DFT results

## clean Mo(110) surface, reaction Hf(NMe2)4 → C8H23HfN4* + H* (by C-H scission; Hf(NMe2)4 = tetrakis(dimethylamido)hafnium) at a full inhibitor layer of (dimethylamino)trimethylsilane (bound by SiMe3(NMe2) → SiC5H14N* + ½ H2; 2.0 per nm²), less one molecule per cell,, 1.54 nm² cell, gas at 10 Pa
transition-state theory on optB88-vdW//r²SCAN+rVV10 results
remark: not checked against measurements; assumes that the H is carried off; its electronic state is in doubt; with estimated vibrations
log10(net TOF / s⁻¹) at 150 °C, without competing reactions: 4.1
log10(net TOF / s⁻¹) at 250 °C, without competing reactions: 4.1
log10(net TOF / s⁻¹) at 350 °C, without competing reactions: 4.0